Calculated properties

In2TeSe (R3m)
functional: optB88-vdW
ΔH_f: -0.39 eV atom⁻¹

Al2CoLa (Cmmm)
functional: PET-OMat-S (machine-learned potential)
ΔH_f: -0.41 eV atom⁻¹